Calculated properties

Task: estimate the optB88-vdW//rev-vdW-DF2 result for CH₃ on the (10-15) face of ruthenium precovered by N,N′-dimethylacetamidinate at 2.4 per nm² (1.69 nm² cell, Me-amd: N,N'-dimethylacetamidinate) (remark: the same calculation in rev-vdW-DF2 missed its lab check on clean surfaces; the clean surface's cell may differ in width).
Answer: weakening of adsorption relative to the clean surface (positive if weaker) 0.59 eV